Within r²SCAN, bcc Mo symmetric tilt Σ9 (114)/[1-10] GB with Bi solute (Mo substitutional site, 2.1 Å off the boundary plane, 1 solute/0.84 nm²) (remark: this method missed its lab check) is found to have an E_seg vs. substitutional solute in bulk Mo (E_seg < 0: segregation favored) of -1.15 eV.